| Crystal | Symmetry | Functional | Result |
|---|---|---|---|
| YZr₄Zn₅ | P4/mmm, #123 | r²SCAN | interband ε_2 at 0.5 eV 50; interband ε_2 at 0.75 eV 37; interband ε_2 at 1 eV 25; interband ε_2 at 1.25 eV 23; interband ε_2 at 1.5 eV 23; interband ε_2 at 2 eV 24 |
| Tl₂PbTe₂ | R3̄m, #166 | r2SCAN shifted to the HSE06 gap+SOC | zero-frequency electronic refractive index 5.32; ε_inf 28.3; 589 nm refractive index 5.61; Δn(λ → ∞) 0.811; Δn(589 nm) 0.555; E_onset (direct absorption, α = 1/μm) 0.25 eV |
| lacunar spinel AlV₄S₈ | F4̄3m, #216 | HSE | calculated energy band gap 0.2 eV |
| Zr₈Co₂IrCu | C222, #21 | r²SCAN | total spin moment M_spin with spin–orbit coupling (SOC) 0.46 μB per formula unit |
| Cs₃NaHg₂Cl₈ | P3̄m1, #164 | r2SCAN+rVV10 | ΔE_hull 39 meV per atom; atomization energy per atom 2.78 eV atom⁻¹; density 4.02 g/cc; heat of formation with spin-orbit effects included -1.676 eV atom⁻¹ |
| Y₂Ni₄AlGe₃ | P4̄m2, #115 | r²SCAN | ρ × λ (worst axis) 20.6 ×10⁻¹⁶ Ω m² |
| C₁₁H₁₁AgN₂O₃S | P1̄, #2 | r2SCAN+rVV10 | bulk modulus K 19 GPa |
| NiCr₃(OH)₆Cl₂ | R3̄m, #166 | r2SCAN+U | unsigned quadrupole coupling constant (QCC) of Cr 6.26 MHz; highest Cr NQR frequency 3.16 MHz; principal EFG component V_zz at the O site 9.00 ×10²¹ V/m²; EFG asymmetry (O) 0.19; unsigned quadrupole coupling constant (QCC) of O 5.57 MHz; highest O NQR frequency 1.66 MHz |
| Mn₃Co₄Sb | I4/mmm, #139 | r²SCAN | Co atomic magnetic moment μ(Co) 1.18 μ_B; Sb atomic magnetic moment μ(Sb) -0.05 μ_B |
| C₈H₁₂Cl₂N₆O₄ | C2/c, #15 | r2SCAN+rVV10 | mean Bader effective charge Q_B of C 0.94 e; mean Bader effective charge Q_B of H 0.49 e; mean Bader effective charge Q_B of O -1.22 e; mean Bader effective charge Q_B of N -1.32 e; mean Bader effective charge Q_B of Cl -0.29 e |
| RbTlSiTe₂S | C2/m, #12 | r2SCAN+rVV10 | volume per atom 34 A^3/atom |
| CaAl₂Te₄ | I422, #97 | r2SCAN+SOC | VB spin splitting 0.00 meV; valence-band spin-splitting coefficient α 0.08 eV Å; conduction band spin-splitting energy 0.00 meV |